Calculated properties

indium zinc oxide (amorphous, 2 In per 1 Zn), O atom (bonded to 3 In and 1 Zn; 3.72 Å from the defect) at interstitial H (charge +1; as a hydroxyl; nearest metals Zn at 2.4 Å, In at 2.5 Å, Zn at 2.5 Å, In at 2.9 Å and Zn at 3.1 Å) / LAK on r2SCAN geometries (remark: such values missed their lab check; a learned potential made the glass) / NQCC C_Q for ¹⁷O: -1.91 MHz
indium zinc oxide (amorphous, 1 In per 2 Zn), O atom (bonded to 2 In and 2 Zn; 3.67 Å from the defect) at an O vacancy (charge +2; the missing O was bonded to 2 In and 2 Zn; nearest metals Zn at 2.2 Å, In at 2.5 Å, Zn at 2.6 Å, In at 2.6 Å and Zn at 3.3 Å) / r2SCAN meta-GGA (remark: such values missed their lab check; a learned potential made the glass) / NQCC C_Q for ¹⁷O: -2.29 MHz / asymmetry parameter η of the electric field gradient tensor: 0.74
amorphous Ga-Zn oxide (Ga:Zn = 1:1), O atom (bonded to 2 Ga and 2 Zn; 3.02 Å from the defect) at an O vacancy with one H 2.4 Å away (charge -1; as H on metal; the missing O was bonded to 1 Ga and 2 Zn; the metals nearest to the vacant site are Ga at 1.4 Å, Zn at 1.6 Å, Zn at 1.7 Å, Ga at 3.3 Å and Ga at 3.4 Å) / HSE06 on r2SCAN geometries (remark: such values missed their lab check; a learned potential made the glass; metals trap two of the electrons) / NQCC C_Q for ¹⁷O: -3.42 MHz
amorphous In-Ga-Zn oxide (In:Ga:Zn = 2:1:3), O atom (bonded to 2 Ga and 1 Zn; 3.57 Å from the defect) at interstitial H (charge -1; as a hydroxyl; nearest metals Zn at 2.4 Å, Ga at 2.5 Å, Ga at 2.5 Å, Ga at 2.6 Å and Zn at 3.3 Å) / r2SCAN meta-GGA (remark: such values missed their lab check; a learned potential made the glass; metals trap two of the electrons, and in HSE06 such forms are almost never as stable as charge +1; includes a lasting rearrangement of the glass) / NQCC C_Q for ¹⁷O: 4.40 MHz / asymmetry parameter η of the electric field gradient tensor: 0.58
indium gallium oxide (amorphous, 2 In per 1 Ga), O atom (of a hydroxyl; neighbours In at 2.17 Å (which has 6 O), In at 2.20 Å (6 O), In at 2.27 Å (6 O); H at 0.974 Å; 0.97 Å from the defect) at an O vacancy holding two H (charge +2; as one H on metal and a hydroxyl; the missing O was bonded to 1 In and 2 Ga; nearest metals Ga at 2.0 Å, Ga at 2.1 Å, In at 2.4 Å, In at 3.0 Å and Ga at 3.7 Å) / HSE06 on r2SCAN geometries (remark: such values missed their lab check; a learned potential made the glass) / NQCC C_Q for ¹⁷O: -5.45 MHz / asymmetry parameter η of the electric field gradient tensor: 0.41
amorphous In-Ga-Zn-O (In:Ga:Zn = 1:4:1), O atom (bonded to 2 Ga and 1 Zn; 3.61 Å from the defect) at an O vacancy holding two H (charge 0; as two H on metals; the missing O was bonded to 2 Ga and 1 Zn; nearest metals Ga at 1.8 Å, Ga at 2.4 Å, Zn at 2.6 Å, Ga at 3.0 Å and Ga at 3.6 Å) / HSE06 on r2SCAN geometries (remark: such values missed their lab check; a learned potential made the glass; includes a lasting rearrangement of the glass) / NQCC C_Q for ¹⁷O: 5.78 MHz
amorphous In-Ga-Zn-O (In:Ga:Zn = 3:2:1), O atom (neighbours Zn at 1.97 Å (which has 4 O), Ga at 2.03 Å (5 O), In at 2.06 Å (4 O), In at 2.30 Å (6 O); 2.88 Å from the defect) at an O vacancy with one H 2.3 Å away (charge -1; as H on metal; the missing O was bonded to 2 In and 2 Ga; the metals nearest to the vacant site are In at 1.8 Å, Ga at 2.2 Å, In at 2.4 Å, Ga at 2.4 Å and In at 2.8 Å) / LAK on r2SCAN geometries (remark: such values missed their lab check; a learned potential made the glass; metals trap two of the electrons, and in HSE06 such forms are almost never as stable as charge +1) / NQCC C_Q for ¹⁷O: -2.83 MHz / asymmetry parameter η of the electric field gradient tensor: 0.71
amorphous In-Ga-Zn-O (In:Ga:Zn = 1:3:6), O atom (bonded to 1 In, 1 Ga and 1 Zn; 2.49 Å from the defect) at interstitial H (charge -1; as H on metal; nearest metals Zn at 1.6 Å, Zn at 1.8 Å, Ga at 2.5 Å, Zn at 3.1 Å and In at 3.2 Å) / HSE06 on r2SCAN geometries (remark: such values missed their lab check; a learned potential made the glass; usually not the lowest form at this charge) / NQCC C_Q for ¹⁷O: 5.99 MHz
indium gallium oxide (amorphous, 1 In per 2 Ga), O atom (bonded to 3 In and 1 Ga; 3.77 Å from the defect) at interstitial H (charge +1; as a hydroxyl; nearest metals Ga at 2.5 Å, Ga at 2.6 Å, Ga at 2.8 Å, Ga at 2.9 Å and In at 3.1 Å) / r2SCAN meta-GGA (remark: such values missed their lab check; a learned potential made the glass; includes a lasting rearrangement of the glass) / NQCC C_Q for ¹⁷O: -1.37 MHz / asymmetry parameter η of the electric field gradient tensor: 0.48
amorphous In-Ga-Zn-O (In:Ga:Zn = 2:3:1), O atom (bonded to 1 In, 2 Ga and 1 Zn; 2.79 Å from the defect) at an O vacancy (charge +2; the missing O was bonded to 1 In and 2 Ga; nearest metals Ga at 2.3 Å, Ga at 2.4 Å, In at 2.6 Å, Zn at 2.8 Å and Ga at 3.1 Å) / r2SCAN meta-GGA (remark: such values missed their lab check; a learned potential made the glass; includes a lasting rearrangement of the glass) / NQCC C_Q for ¹⁷O: -1.96 MHz / asymmetry parameter η of the electric field gradient tensor: 0.77
gallium zinc oxide (amorphous, 5 Ga per 1 Zn), O atom (bonded to 2 Ga and 2 Zn; to 2 Ga and 1 Zn without the defect; 2.74 Å from the defect) at interstitial H (charge -1; as a hydroxyl; nearest metals Ga at 2.3 Å, Zn at 2.4 Å, Ga at 2.6 Å, Ga at 3.1 Å and Zn at 3.2 Å) / LAK on r2SCAN geometries (remark: such values missed their lab check; a learned potential made the glass; metals trap two of the electrons) / NQCC C_Q for ¹⁷O: 4.85 MHz
indium zinc oxide (amorphous, 5 In per 1 Zn), O atom (bonded to 3 In; to 4 In without the defect; 3.34 Å from the defect) at an O vacancy (charge 0; the missing O was bonded to 3 In; nearest metals In at 1.8 Å, In at 1.9 Å, In at 2.4 Å, Zn at 3.0 Å and In at 3.8 Å) / LAK on r2SCAN geometries (remark: such values missed their lab check; a learned potential made the glass) / NQCC C_Q for ¹⁷O: 3.24 MHz
amorphous In-Ga oxide (In:Ga = 1:5), O atom (bonded to 1 In and 2 Ga; 2.89 Å from the defect) at an O vacancy holding one H (charge -1; as H on metal; the missing O was bonded to 3 Ga; nearest metals Ga at 1.6 Å, Ga at 1.8 Å, Ga at 2.5 Å, Ga at 3.4 Å and Ga at 3.6 Å) / HSE06 on r2SCAN geometries (remark: such values missed their lab check; a learned potential made the glass; metals trap two of the electrons, and in HSE06 such forms are almost never as stable as charge +1) / NQCC C_Q for ¹⁷O: 5.65 MHz